{"formula": "LaAu2Ag2", "sg": "I4/mmm, #139", "xc": "N12", "density of electronic states g(E) within roughly 0.2 eV on either side of the Fermi level [states/eV per atom]": 0.449}
{"formula": "TaSn3S8", "sg": "C2/m", "case": "sheet, 2 layers", "xc": "r2SCAN", "density of electronic states g(E) within roughly 0.2 eV on either side of the Fermi level [states/eV per atom]": 0.142}
{"formula": "discandium carbide", "sg": "R-3m, #166", "xc": "LDA", "density of electronic states g(E) within roughly 0.2 eV on either side of the Fermi level [states/eV per atom]": 0.886, "average Fermi velocity [10⁵ m/s]": 1.796}
{"formula": "LuNiAl2", "sg": "Cmcm, #63", "xc": "v2-sregTM", "density of electronic states g(E) within roughly 0.2 eV on either side of the Fermi level [states/eV per atom]": 0.405}
{"formula": "(11-20) CaPtGa surface", "sg": "P-6m2, #187", "case": "10.7 Å film", "xc": "optB86b-vdW", "density of electronic states g(E) within roughly 0.2 eV on either side of the Fermi level [states/eV per atom]": 0.578}
{"formula": "(010) Ca2PtAu surface", "sg": "P2_1/m, #11", "case": "8.8 Å film", "xc": "HSE06", "remark": "doubtful", "density of electronic states g(E) within roughly 0.2 eV on either side of the Fermi level [states/eV per atom]": 0.353}
{"formula": "(001) TiTaSn surface", "sg": "I4/mmm, #139", "case": "21.9 Å film", "xc": "r2SCAN", "density of electronic states g(E) within roughly 0.2 eV on either side of the Fermi level [states/eV per atom]": 0.528}
{"formula": "(100) Sc5In2Al surface", "sg": "I4/mmm, #139", "case": "8.9 Å film", "xc": "LDA", "density of electronic states g(E) within roughly 0.2 eV on either side of the Fermi level [states/eV per atom]": 1.461}
{"formula": "La6In2Sb", "case": "(10-10) film, about 8 Å thick (on the ordered crystal's own axes), with Ga for the outermost In", "xc": "HSE06", "remark": "doubtful", "density of electronic states g(E) within roughly 0.2 eV on either side of the Fermi level [states/eV per atom]": 1.175}
{"formula": "(11-20) TiNb3CN3 surface", "sg": "R3m, #160", "case": "6.2 Å film", "xc": "PBEsol", "density of electronic states g(E) within roughly 0.2 eV on either side of the Fermi level [states/eV per atom]": 0.546}
{"formula": "MgIn4Ga4", "sg": "I4/mmm", "case": "(001) surface, 7.1 Å film", "xc": "PBEsol", "remark": "doubtful", "density of electronic states g(E) within roughly 0.2 eV on either side of the Fermi level [states/eV per atom]": 0.267}
{"formula": "(100) NiAl2 surface", "sg": "I4/mmm, #139", "case": "4.0 Å film", "xc": "PBEsol", "density of electronic states g(E) within roughly 0.2 eV on either side of the Fermi level [states/eV per atom]": 0.640}
{"formula": "(010) TaNbMoP3 surface", "sg": "Amm2, #38", "case": "9.8 Å film", "xc": "r2SCAN+SOC", "remark": "doubtful: the cells may differ in a second way, such as a distortion that only some of them made, so their differences needn't come from the stated change", "density of electronic states g(E) within roughly 0.2 eV on either side of the Fermi level [states/eV per atom]": 0.537}
{"formula": "V3Co7", "sg": "C2/m, #12", "xc": "r2SCAN", "density of electronic states g(E) within roughly 0.2 eV on either side of the Fermi level [states/eV per atom]": 0.850}
{"formula": "Si5C3", "sg": "P3m1", "xc": "LDA", "density of electronic states g(E) within roughly 0.2 eV on either side of the Fermi level [states/eV per atom]": 0.185}
{"formula": "(100) VNi surface", "sg": "P4/nmm, #129", "case": "8.8 Å film", "xc": "r2SCAN+rVV10", "density of electronic states g(E) within roughly 0.2 eV on either side of the Fermi level [states/eV per atom]": 1.210}